r²SCAN run on monoclinic TlMgInI2Br4 (space group C2), at the lattice parameters of TlCdInI2Br4 finished: mean distance to the nearest neighbour = 2.814 Å, mean distance from the Mg site to its 6 nearest neighbours = 2.788 Å
PBEsol run on Hf2CP (space group P63/mmc) (remark: without LO-TO splitting) finished: highest zone-center phonon = 531 cm⁻¹
MACE-MPA-0+D3(BJ) (machine-learned potential) run on hexagonal TeAsBr (space group P63mc) finished: shear modulus (Hill average) = 10.69 GPa, Young's modulus (Hill average) = 27.02 GPa, elastic constant C11 = 57.48 GPa, elastic constant C12 = 24.38 GPa, elastic constant C13 = 9.17 GPa, elastic constant C33 = 15.09 GPa
AM05 run on Cu3AuSn2 (space group P-3m1) finished: formation energy = 0.1 eV per atom